Computed values

At the VASP (PBEsol, Makov-Payne) level, Sn in Al36Ga12N48 shows a depth of the (+/−) level of 0.118 eV, a U parameter of the defect centre of -0.0551 eV and an E_opt of 1.31 eV.